Calculations on La4Bi2O9 (space group #1) with hybrid DFT (HSE06) yield a calculated energy gap of 3.65 eV.
With DFT (r2SCAN), we obtain for ErPtCu4 (space group #160) (remark: 4f levels left out) a calculated energy gap of 0.00 eV.
Calculations on ordered Ga0.125Al0.875N (space group #8) with hybrid DFT (HSE06) yield a calculated energy gap of 5.23 eV.
With an optimally tuned hybrid, we obtain for BaNd2S4 (space group #62) (remark: 4f levels left out) a calculated energy gap of 3.14 eV.
Calculations on ordered GeTe0.5Se0.5 (space group #6) with hybrid DFT (HSE06) yield a calculated energy gap of 0.20 eV.
Calculations on ZnBe2Te3 (space group Cc) with hybrid DFT (HSE06) yield a calculated energy gap of 2.74 eV.
With G0W0 with spin-orbit coupling, we obtain for Al4As2O9 (space group #55) a calculated energy gap of 6.46 eV.
With hybrid DFT (HSE06), we obtain for SrLaN2 (space group #12) a calculated energy gap of 0.00 eV.
With DD-r2SCANH with spin-orbit coupling, we obtain for ordered Mg0.75Zn0.25Se (space group #215) a calculated energy gap of 3.92 eV.
With r2SCAN+rVV10, we obtain for In2AlP3 (space group Imm2) a calculated energy gap of 1.82 eV.
With DD-RSH-CAM with spin-orbit coupling, we obtain for Ruddlesden–Popper Ba3Zr2O7 a calculated energy gap of 5.94 eV.
Calculations on CaMg5P4 (space group #164) with hybrid DFT (HSE06) yield a calculated energy gap of 1.95 eV.